Simulation summary

NbW2Si6 (C2/m), (110) surface, 8.6 Å film by DFT (PBE) → surface energy γ 2.24 J m⁻²
Ti2CN (#166), zirconium atom occupying a titanium lattice site (Zr_Ti), doped with 25% zirconium by rSCAN → density of states N(E) averaged over approximately EF ± 0.4 eV 0.297 states/eV per atom
CrMoCN(11-20) surface (#156), film 5.6 angstroms in thickness by DFT (PBE) (remark: doubtful) → surface energy γ 2.27 J m⁻²
vacancy-ordered double perovskite cesium hexachloromolybdate(IV), neutral cesium interstitial (Cs_i), relative to the pure elements, supercell of 36 atoms by r2SCAN meta-GGA (remark: doubtful: it includes the strain energy of another functional's geometry) → defect formation energy -2.77 eV
Zr2CSn MAX phase(11-20) surface, film 6.8 angstroms in thickness by PET-MAD-S 1.6 (machine-learned potential) → surface energy γ 2.08 J m⁻²
PbSnTe2 (#123), bismuth atom occupying a tellurium lattice site (Bi_Te) (next to 2 Pb and 4 Sn), 1 in every 16 substituted by PET-MAD-S 1.6 (machine-learned potential) → energy of substitution 1.08 eV
CdZnS2 (#160) by DFT (PBE) → atomic volume 23.0 Å³ per atom
HfTaNb4N6 (#38), neutral vacant niobium site (Va_Nb) (site 1 of 4), supercell of 24 atoms by r2SCAN meta-GGA → density of states N(E) averaged over approximately EF ± 0.4 eV 0.263 states/eV per atom
HfSi2N4 (#9), carbon atom occupying a nitrogen lattice site (C_N) (site 1 of 4), 1 in every 16 substituted by DFT-LDA (remark: doubtful) → total spin magnetic moment of the cell 1 μB
CoWP(001) surface (#62), film 6.7 angstroms in thickness by PET-OMat-S (machine-learned potential) → surface energy γ 2.36 J m⁻²
HfW2CrN2(110) surface (#99), film 4.3 angstroms in thickness by DFT (PBEsol) (remark: doubtful) → density of states N(E) averaged over approximately EF ± 0.2 eV 0.680 states/eV per atom
GdRuPdSi2(100) surface (#119), film 6.1 angstroms in thickness by r2SCAN meta-GGA (remark: doubtful) → density of states N(E) averaged over approximately EF ± 0.2 eV 0.508 states/eV per atom, spin polarisation near the Fermi level 16.15 %
NbO2 (P63/mmc), sheet, 4 layers by DFT (PBE) → calculated Eg 0.00 eV [observed: bulk NbO2 (I41/a): band gap = 0.88 eV]
In2GaAl3P6 (#8) by PET-MAD-S 1.6 (machine-learned potential) → atomic volume 22.1 Å³ per atom
SnGeTi2O8 (Pmmm) by DFT (PBEsol) → ΔHf -2.39 eV atom⁻¹
Ga4AlP5 (#82) by DFT (PBE) → atomic volume 20.9 Å³ per atom